Computed values

Crystal; Space group; Method; Complexity factor of the holes by G0W0; Hole mass by G0W0, in the lightest direction [mₑ]; Hole mass by G0W0, in the heaviest direction [mₑ]; Assured complexity factor of the holes by G0W0; Assured density-of-states mass of the holes by G0W0 [mₑ]
ordered InAs0.25P0.75; Amm2; G₀W₀@r2SCAN; 1.3; 0.33; 0.69; 1.3; 0.56